| Formula | System | Method | Remark | d_min(C_molecule–W_surface) [Å] | h(Mo) of the precursor above the uppermost heavy atom of the unperturbed layer [Å] | Adsorbate net charge from Bader analysis [e] |
|---|---|---|---|---|---|---|
| clean W(110) | Mo(CO)6 adsorbed on a full inhibitor layer of benzenethiol (bound by PhSH → C6H5S* + ½ H2; 2.0 per nm²), less one molecule per cell,, in-plane cell area 1.48 nm² | r²SCAN+rVV10 | the adsorbed molecule has taken so much charge that it has all but reacted | 1.99 | 0.3 | -3.27 |